Computed values

We ran r2SCAN molecular dynamics on one impact of a neutral 5 eV Cl atom on pristine (100) facet of TiN (0 K slab, normal-incidence trajectory whose line lies 1.08 Å from N at the top and 1.12 Å from Ti 0.2 Å under the top) (remark: not checked against measurements; one trajectory, not a mean) and found that its energy along the normal that the reflected Cl lacks to escape is 2.24 eV and its lateral kinetic energy of the reflected Cl (as it comes clear) is 1.04 eV.